DFT results

r2SCAN+rVV10 gives the reaction Si-H + HBr → Si-Br + H2 of one molecule with one Si-H bond in hydrogenated amorphous silicon carbonitride (SiCN:H) with 21% H (modelled as Si46N32C26H28) (at one 1.49 Å bond picked for a low product, with the attacked Si bonded to 1 H, 2 N and 1 C, and the leaving H to 1 Si, in the product) (remark: the glass is a bond-switching model) a r(Si_attacked–Br_molecule) of 2.24 Å.